Formula	Space group	System	Method	Magnetization M [μB per atom]
RuV<sub>2</sub>B<sub>2</sub>	P4/mnc	-	DFT-PBE	0.00
Ta<sub>4</sub>Fe<sub>2</sub>S<sub>5</sub>Se<sub>5</sub>	Cm	ferromagnetic order	r2SCAN+rVV10	0.20
VFeP2S6	C2	-	DFT-HSE06	0.10
MnLiPO<sub>4</sub>	I-4	-	PBE+U	0.71